DFT results

When a neutral Sc vacancy in L12 ScPt$_{3}$ is calculated with r2SCAN with the RPA's correction, the V_Sc formation energy (RPA-corrected) is 5.75 eV.